Calculated properties

Ni7AgAu4In4 (P-43m) by r²SCAN → enthalpy of formation -0.06 eV per atom
ordered KC2N2I0.5Br0.5 (C2/m, no. 12) by SCAN (remark: doubtful: it includes the strain energy of another functional's geometry) → enthalpy of formation -0.02 eV per atom
ordered Hf0.6Zr0.4S1.2Se0.8 (Cm, no. 8) by rev-vdW-DF2 → enthalpy of formation -1.57 eV per atom
Cd2MgO3 (Cmc21) by revTPSS (remark: doubtful: it includes the strain energy of another functional's geometry) → enthalpy of formation -1.52 eV per atom
CrRuIrGa (F-43m) by r²SCAN (remark: not the ground state) → enthalpy of formation -0.38 eV per atom
ZnAgTe2 (I-42d, no. 122) by HSE06 (remark: doubtful: it includes the strain energy of another functional's geometry) → enthalpy of formation -0.23 eV per atom
Zn5Co6Hf (Cmmm, no. 65) by MACE-MPA-0 (machine-learned potential) → enthalpy of formation -0.09 eV per atom
TaZr3Se7Te (Cm, no. 8), 2D form, 1-layer slab by MS-B86bl (remark: doubtful: it includes the strain energy of another functional's geometry) → enthalpy of formation -1.13 eV per atom
PtSnHfSe6 (R3, no. 146) by SOGGA (remark: doubtful: it includes the strain energy of another functional's geometry) → enthalpy of formation -0.61 eV per atom
ordered BaCu2Te0.25Se1.75 (Pm, no. 6) by r²SCAN (remark: doubtful: it includes the strain energy of another functional's geometry) → enthalpy of formation -1.01 eV per atom
Zn2GeO4 (R-3, no. 148) by r²SCAN+D3(BJ) → enthalpy of formation -1.75 eV per atom
Al3RhMg2 (P6_3/mmc, no. 194) by vdW-DF-cx (remark: doubtful: it includes the strain energy of another functional's geometry) → enthalpy of formation -0.41 eV per atom
Ga6La3Si5Ge (R3, no. 146) by PET-OMat-S (machine-learned potential) → enthalpy of formation -0.39 eV per atom
Nb2Ta5N7 (P-6m2, no. 187) by BEEF-vdW → enthalpy of formation -1.08 eV per atom
ordered InP0.2As0.4Sb0.4 (I-4m2, no. 119) by r²SCAN → enthalpy of formation -0.30 eV per atom
Ni2Cr (I4/mmm, no. 139) by MACE-MPA-0 (machine-learned potential) → enthalpy of formation 0.01 eV per atom